First-principles data

Sc3ZrC3O in Pm-3m by r2SCAN → B0 190 GPa
zirconium oxysulfide (ZrOS) in P213 by r²SCAN+rVV10 → E_f -2.84 eV atom⁻¹
CuCd2AlTe4 in I-4 by r²SCAN+rVV10 → E_f -0.45 eV atom⁻¹
Na6PdSc2O7 in P-1 by r²SCAN+rVV10 → net magnetic moment μ 0.00 μB/atom
Be2Mn2Al3Rh5Se16 in P2/m by r2SCAN → E_f -0.75 eV atom⁻¹
Li3Pd4Al (310) surface in Im-3m by PBEsol → surface energy γ 1.59 J/m2
YTaRu4SnGe in P4/mmm by r2SCAN → net magnetic moment μ 0.00 μB/atom
ReRhSi3 in Pbcn by PBEsol → modulus of rigidity 123 GPa, E 312 GPa